Calculations on CaKP [P63/mmc, hexagonal] with HSEsol yield a formation energy of -0.8 eV atom⁻¹.